Calculated properties

Zr3Bi in I-4
functional: r2SCAN
nearest neighbours (Zr–Bi): 2.96 Å